Simulation summary

compound & symmetry & functional & real permittivity ε′ at 633 nm & imaginary part of the dielectric function at 633 nm \\
\hline
MgPd$_9$Ga$_2$ & P4/mmm, No. 123 & r2SCAN & -2.4 & 27 \\